The point defect Au_i in 4H-carborundum (4H polytype, charge +2, spin 1/2, about Cs symmetry, nucleus: C with 4 Si at 1.86 to 1.89 Å, 2.85 Å from the atom with the most spin, mean of 2 alike) was studied in PBEsol on HSE06 geometries, where its isotropic ¹³C hyperfine coupling a equals 8.28 MHz, its axial ¹³C hyperfine coupling b (A∥ = a + 2b) equals 5.33 MHz and its net spin on the atom (in its Voronoi cell) equals 0.049 electrons.